Simulation summary

Compound, System, Functional, Remark, Result
V_O defect in the interface region of Al2O3 on Si(001), "interface no. 2, lower (001) face of Si/amorphous Al2O3, 3.8 Å from the interface into the Al2O3, site coordinated by 3 Al", DFT-HSE06, one site in one model; this method missed its lab check, "isotropic Al-27 hyperfine coupling constant of the atom with the largest spin density, charge state +1 715.5 MHz"
an O vacancy near the interface of amorphous Al2O3 on amorphous In3GaZn2O8, "1.2 Å into the amorphous Al2O3 from interface 1, at a site bonded to 3 Al", DFT-HSE06, one site in one model; this method missed its lab check, "isotropic Al-27 hyperfine coupling constant of the atom with the largest spin density, charge state +1 417.8 MHz"
an O vacancy with added 2 H near the interface of amorphous Al2O3 on amorphous SiO2, 2.1 Å into the amorphous Al2O3 from interface 1, DFT-HSE06, one site in one model; this method missed its lab check, "isotropic Al-27 hyperfine coupling constant of the atom with the largest spin density, charge state +1 615.3 MHz"
O vacancy with added H near the amorphous Al2O3/amorphous InGaZn4O7 interface, "a-Al2O3 side of interface 1, d = 0.7 Å", DFT-HSE06, one site in one model; the passivant doesn't stay bonded at the defect; its depth differs with its charge; this method missed its lab check, "isotropic Al-27 hyperfine coupling constant of the atom with the largest spin density, charge state +2 480.4 MHz"
oxygen vacancy near the Al2O3/GaN(0001) interface, "depth 3.8 Å in a-Al2O3 from interface 2 with the N face (000-1) of GaN, site with 4 Al neighbours", DFT-HSE06, one site in one model; this method missed its lab check, "isotropic Al-27 hyperfine coupling constant of the atom with the largest spin density, charge state +1 216.9 MHz"